InGaZnO$_{4}$ (space group P2/m), Au$_\text{Ga}$ defect, Ga and Zn ordered in rows, charge +1, spin 1/2, about Cs symmetry, nucleus: O with 1 Ga at 1.85 Å, 1 Au at 1.99 Å and 1 Zn at 2.04 Å, 3.42 Å from the atom with the most spin, mean of 2 alike by PBEsol on HSE06 geometries => isotropic hyperfine parameter a for ¹⁷O -2.36 MHz, anisotropic part b of the ¹⁷O hyperfine interaction (A∥ = a$_{iso}$ + 2b) -9.68 MHz, net spin within the atom's Voronoi cell 0.057 electrons
m-HfO$_{2}$, B$_\text{Hf}$ defect, charge +1, spin 1, about C1 symmetry, nucleus: O with 3 Hf at 2.07 to 2.12 Å, 2.85 Å from the atom with the most spin by PBEsol on HSE06 geometries (remark: a lower, rearranged state exists) => isotropic hyperfine parameter a for ¹⁷O -5.72 MHz, anisotropic part b of the ¹⁷O hyperfine interaction (A∥ = a$_{iso}$ + 2b) -7.24 MHz, e²qQ/h for ¹⁷O 0.04 MHz, net spin within the atom's Voronoi cell 0.104 electrons
alpha-quartz SiO$_{2}$, (B$_\text{Si}$ + As$_\text{Si}$) complex, charge -1, spin 1/2, about C1 symmetry, nucleus: O with 1 B at 1.46 Å and 1 Si at 1.60 Å, 3.9 Å from the atom with the most spin by PBEsol on HSE06 geometries (remark: this charge is never the stable one) => isotropic hyperfine parameter a for ¹⁷O -4.38 MHz, anisotropic part b of the ¹⁷O hyperfine interaction (A∥ = a$_{iso}$ + 2b) -6.16 MHz, e²qQ/h for ¹⁷O -5.38 MHz, net spin within the atom's Voronoi cell 0.036 electrons
α-Al$_{2}$O$_{3}$, (H$_\text{i}$ + F$_\text{O}$) complex, charge +1, spin 1/2, about C1 symmetry, nucleus: O with 4 Al at 1.84 to 1.99 Å and 1 H at 2.04 Å, 2.04 Å from the atom with the most spin by HSE06 (remark: this charge is never the stable one) => isotropic hyperfine parameter a for ¹⁷O -41.4 MHz, anisotropic part b of the ¹⁷O hyperfine interaction (A∥ = a$_{iso}$ + 2b) -9.46 MHz, e²qQ/h for ¹⁷O 2.11 MHz, η 0.66, net spin within the atom's Voronoi cell 0.052 electrons, site-projected net spin of s character (PAW sphere) 0.005 electrons
monoclinic ZrO$_{2}$ (space group P2$_{1}$/c), Zr$_\text{i}$ defect, charge +3, spin 1/2, about C1 symmetry, nucleus: O with 3 Zr at 2.01 to 2.10 Å, 4.0 Å from the atom with the most spin by DD-PBE0 on HSE06 geometries => isotropic hyperfine parameter a for ¹⁷O -0.88 MHz, anisotropic part b of the ¹⁷O hyperfine interaction (A∥ = a$_{iso}$ + 2b) -2.86 MHz, e²qQ/h for ¹⁷O -1.09 MHz, net spin within the atom's Voronoi cell 0.019 electrons